Simulation summary

Calculations on CHCCHCCCH* + O* → CHCCCHCC* + OH* on Ru(101̄1) with RPBE//rev-vdW-DF2 yield an activation barrier with respect to the separately adsorbed reactants of 1.59 eV.